Calculated properties

triclinic Ba4ZrN4 [P-1] | r2SCAN meta-GGA | G-modulus 20 GPa | Young's modulus 54 GPa
Sc2GeSiO2 [P-4m2] | r2SCAN meta-GGA | G-modulus 56 GPa | Young's modulus 143 GPa
trigonal La3Ga5HfO14 [P321] | r2SCAN meta-GGA | G-modulus 49 GPa | Young's modulus 131 GPa
Tl2CdSiTe4 [I-42m] | r2SCAN meta-GGA | G-modulus 11 GPa | Young's modulus 29 GPa
Pd4Cu3H3 [I4mm] | r²SCAN+rVV10 | G-modulus 53 GPa | Young's modulus 143 GPa
Hf5Tc3O [P4/mmm] | GGA-PBEsol | G-modulus 81 GPa | Young's modulus 213 GPa
orthorhombic RbCuSe4 [P212121] | r²SCAN+rVV10 | G-modulus 14 GPa | Young's modulus 34 GPa
La3YIn4Bi4Sb4 [Pm] | r²SCAN+rVV10 | G-modulus 33 GPa | Young's modulus 82 GPa
Li5AgTa2Te8 [I-4m2] | r2SCAN meta-GGA | G-modulus 5 GPa | Young's modulus 12 GPa
hexagonal Ti3InC2 [P63/mmc] | r2SCAN meta-GGA | G-modulus 122 GPa | Young's modulus 292 GPa
triclinic AlAsO4 [P-1] | r2SCAN meta-GGA | G-modulus 161 GPa | Young's modulus 396 GPa
rhombohedral Zr4Ni4GaGe2As [R3m] | r2SCAN meta-GGA | G-modulus 81 GPa | Young's modulus 205 GPa
orthorhombic LaTaO4 [Pca21] | r2SCAN meta-GGA | G-modulus 68.3 GPa | Young's modulus 177 GPa
KAu3SnSi2Te6 [P312] | r²SCAN+rVV10 | G-modulus 12 GPa | Young's modulus 32 GPa
orthorhombic MgAl2S4 [Imma] | GGA-PBEsol | G-modulus 43 GPa | Young's modulus 110 GPa
Mg6Ti2TaO5N4 [P-3m1] | r2SCAN meta-GGA | G-modulus 146 GPa | Young's modulus 353 GPa
cubic BiO2 | r2SCAN meta-GGA | G-modulus 51 GPa | Young's modulus 137 GPa
Cs2Al2CH2Te3 [P2/c] | r2SCAN meta-GGA | G-modulus 9 GPa | Young's modulus 23 GPa
tetragonal BeGeN2 [P-4m2] | r2SCAN meta-GGA | G-modulus 159 GPa | Young's modulus 382 GPa
ZrNb10N [P4/nmm] | r2SCAN meta-GGA | G-modulus 34 GPa | Young's modulus 96 GPa
tetragonal MgAl2SiAs4 [I-4] | r²SCAN+rVV10 | G-modulus 38 GPa | Young's modulus 97 GPa
orthorhombic Pd5Au7 [Immm] | r2SCAN meta-GGA | G-modulus 41 GPa | Young's modulus 115 GPa
tetragonal Cu4AlS5 [I-4] | r2SCAN meta-GGA | G-modulus 25 GPa | Young's modulus 70 GPa
Nb2Se [P4/nmm] | r2SCAN meta-GGA | G-modulus 37 GPa | Young's modulus 93 GPa
orthorhombic YTaNb2O6 [Amm2] | r2SCAN meta-GGA | G-modulus 104 GPa | Young's modulus 260 GPa
monoclinic Cs5KTi2O7 [P21] | r2SCAN meta-GGA | G-modulus 14 GPa | Young's modulus 37 GPa
tetragonal TlIn3F6 [P4/mmm] | r²SCAN+rVV10 | G-modulus 10 GPa | Young's modulus 28 GPa
B20 PdGa | r2SCAN meta-GGA | G-modulus 57 GPa | Young's modulus 150 GPa
orthorhombic RbSnBi [C2221] | r2SCAN meta-GGA | G-modulus 8 GPa | Young's modulus 20 GPa
orthorhombic GaBO3 [Cmcm] | r2SCAN meta-GGA | G-modulus 86 GPa | Young's modulus 224 GPa
MoRe [P42/mmc] | r2SCAN meta-GGA | G-modulus 131 GPa | Young's modulus 347 GPa
orthorhombic Sr2MgBi2 [Cmc21] | r²SCAN+rVV10 | G-modulus 19 GPa | Young's modulus 47 GPa